Simulation summary

Within r2SCAN+rVV10, CsCdAs (cesium cadmium arsenide) (space group P-6m2, No. 187) is found to have a modulus of elasticity in shear of 18 GPa and a Young's modulus (Y) of 45 GPa.
Rb2SiTe3 (space group C2/m) was studied in r2SCAN+rVV10, where its magnetic moment per atom equals 0.0 μB/atom.
ScIn2GaO6 (scandium indium gallium oxide) (space group Pna2_1, No. 33) was studied in r²SCAN, where its B_0 equals 155 GPa.
ordered Ba1.75Ca0.25CuIrO6 (space group P2, No. 3) was studied in r2SCAN+U, where its modulus of elasticity in shear equals 54 GPa and its Young's modulus (Y) equals 141 GPa.
CdSnF6 (space group R-3) was studied in r2SCAN+rVV10, where its calculated band-gap energy equals 4.8 eV.
ordered Cd0.5Zn0.5In2Se2S2 (space group P-4, No. 81) was studied in r2SCAN+rVV10, where its magnetic moment per atom equals 0.0 μB/atom.
LiSiSe2 (space group P-1) was studied in an optimally tuned hybrid (PBE-based, with a spin-orbit correction), where its calculated E_g^dir − E_g (optimally tuned hybrid) equals 0.10 eV.
K2Os2O9 (potassium osmium oxide) (space group P-1, No. 2) was studied in r2SCAN+U, where its modulus of elasticity in shear equals 11 GPa and its Young's modulus (Y) equals 30 GPa.
the Ti-Hg compound TiHg2 (space group P6_3/mmc, No. 194) (face: (0 0 1)) was studied in a learned potential, on slabs that it relaxed and DFT didn't, where its average surface energy of the equilibrium crystal shape from slabs relaxed with a machine-learned potential rather than DFT equals 0.97 J m⁻², its surface area share of the dominant form in the equilibrium morphology (slabs relaxed by ML potential, not DFT) equals 48 %, its Wulff shape flatness (MLIP-relaxed slabs, no DFT relaxation) equals 1, its elongation of the equilibrium crystal shape from slabs relaxed with a machine-learned potential rather than DFT equals 1.25, its equilibrium morphology sphericity (slabs optimised by ML potential, not by DFT) equals 0.93 and its {001} contribution to the surface area of the equilibrium crystal shape (ECS), from slabs optimized with an ML potential rather than DFT equals 16 %.
Within r²SCAN, the NaBaSnTaO6 (1 0 0) surface (space group P4/nmm, No. 129) is found to have a surface energy of 1.5 J m⁻².
Within r²SCAN, Ir5Ge3 (iridium germanide) (space group R-3m, No. 166) is found to have a heat of formation of -0.1 eV atom⁻¹.
Ca3LaFe8As8 (calcium lanthanum iron arsenide) (space group P222, No. 16) was studied in r²SCAN, where its mean atomic volume equals 19 Å^3/atom.
Within r²SCAN, V3Fe (space group Fm-3m) is found to have a B_0 of 131 GPa.
Cs2Sc6S9 (cesium scandium sulfide) (space group P-31m, No. 162) was studied in r²SCAN, where its magnetic moment per atom equals 0.0 μB/atom.
Within r²SCAN, RbBaTa2Nb3O9 (space group P4mm, No. 99) is found to have a heat of formation of -2.7 eV atom⁻¹.
LaCoO3 (space group P21/m) was studied in r2SCAN+U, where its modulus of elasticity in shear equals 54 GPa and its Young's modulus (Y) equals 146 GPa. In the lab, LaCoO3 (R-3c) shows a Young's modulus of 83 GPa (ceramic).
Within RPBE, the (01-12) surface of SrO (space group R-3m) (remark: on (01−12), C next to Sr, H to O and Sr) is found to have a RPBE activation energy for CH4 dissociation from the gas phase of 0.55 eV and a RPBE energy of the CH4 dissociation transition state relative to the gas-phase molecule and clean surface of 0.55 eV.
The (11-2) surface of LiSiO(OH)3 (space group Pc) was studied in r2SCAN+D4, where its surface energy equals 0.5 J m⁻².
V2Ga2C (vanadium gallium carbide) (space group P-3m1, No. 164) was studied in r²SCAN, where its heat of formation equals -0.3 eV atom⁻¹.
Within r²SCAN, the (1 5 1) facet of ScGaGe (scandium gallium germanide) (space group Cmcm, No. 63) is found to have a surface energy of 0.9 J m⁻².
Within r²SCAN, La3BiO3 (space group C2/m) is found to have a mean atomic volume of 23 Å^3/atom.
Within r²SCAN, ordered Hf0.5Ti0.5Au (space group P4mm, No. 99) is found to have a modulus of elasticity in shear of 66 GPa and a Young's modulus (Y) of 172 GPa.
Within HSE06, MoSeBr (space group F-43m) is found to have a calculated band-gap energy of 1.7 eV.
Within HSE06, Al3BC (space group Pnma, No. 62) is found to have a calculated band-gap energy of 1.0 eV.
the Fe-Ni-Ga compound Fe5Ni6Ga (space group P-3m1, No. 164) was studied in r²SCAN, where its maximum atomic magnetic moment μ_max equals 3.16 Bohr magnetons, its μ_0M equals 1.55 T, its modulus of the electron spin polarization P(E_F) equals 59 % and its ferromagnetic stabilization energy relative to the lowest competing magnetic order equals 63 meV per magnetic atom.
Ge2VO6 (space group Cmmm, No. 65) was studied in r2SCAN+U, where its ΔG_O* − ΔG_OH* equals 0.69 eV and its Gibbs free energy of OH adsorption equals 0.56 eV.
The (1-10) surface of AlV(P2O7)2 (space group P-1) was studied in band alignment in G0W0 (on r2SCAN's bands), where its quasiparticle ionisation energy (IE) from G_0W_0 equals 11.13 eV and its electron affinity χ of the lowest-energy surface from G_0W_0 equals 7.53 eV.
Sc2WC2Br (space group P-6m2, No. 187) was studied in r²SCAN, where its modulus of elasticity in shear equals 76 GPa and its Young's modulus (Y) equals 193 GPa.
Within r²SCAN, CaS (calcium sulfide) (space group P6_3/mmc, No. 194) is found to have a heat of formation of -2.4 eV atom⁻¹. As measured, CaS (Fm-3m) has a formation enthalpy of -2.47 eV/atom (298 K).
Within r²SCAN, the Re-Zn-Al compound ReZn5Al (space group Immm, No. 71) is found to have a modulus of elasticity in shear of 70 GPa and a Young's modulus (Y) of 179 GPa.
Zn5Re2N8 (zinc rhenium nitride) (space group P-4, No. 81) was studied in r²SCAN, where its modulus of elasticity in shear equals 55 GPa and its Young's modulus (Y) equals 142 GPa.
Within r2SCAN+rVV10, Mg2CdBe2Te5 (magnesium cadmium beryllium telluride) (space group C2, No. 5) is found to have a mean atomic volume of 29 Å^3/atom.